HSE03 run on V2Sn3S10 (C2/m, No. 12), 2D sheet, 2 layers finished: magnetization M = 0.13 Bohr magnetons per atom
BEEF-vdW run on Co3Pt5(110) surface (P4/mmm, No. 123), 5.7 Å film finished: magnetization M = 1.01 Bohr magnetons per atom
PBEsol run on MgNi3 (P63/mmc), (0001) surface, 6.2 Å film (remark: doubtful) finished: magnetization M = 0.36 Bohr magnetons per atom
PBEsol+U run on FeAsO4 (ferric arsenate) (Pmn21, No. 31), (100) slab, 5.8 Å film (remark: not the ground state) finished: magnetization M = 0.83 Bohr magnetons per atom
PBEsol+U+SOC run on Cs2UBr6 (Fm-3m) finished: magnetization M = 0.17 Bohr magnetons per atom
vdW-DF-cx run on MnPtCuAl(110) surface (F-43m, No. 216), 10.6 Å film finished: magnetization M = 0.96 Bohr magnetons per atom
PBEsol run on ScCu4P2, (11-20) film, about 8 Å thick (on the ordered crystal's own axes), with Co for the outermost Cu finished: magnetization M = 0.30 Bohr magnetons per atom
HSE06 run on GdCd3 (P63/mmc, No. 194) finished: magnetization M = 1.85 Bohr magnetons per atom